Calculated properties

| Compound | Symmetry | Case | Method | Density of states within about 0.2 eV of the Fermi level [states/eV per atom] |
|---|---|---|---|---|
| Sr4Cu2Al3 | C2/m | (110) surface, 15.5 Å film | BEEF-vdW | 0.744 |
| ScPt2Si (scandium platinum silicide) | Cmcm | - | mBEEF | 0.261 |
| SrCa2Mg2Ga2 | R-3m | (11-20) surface, 12.1 Å film | BEEF-vdW | 0.682 |
| Ca5Pt2 intermetallic | C2/c | (001)-oriented surface, thickness t = 11.2 Å | GGA-PBEsol | 0.492 |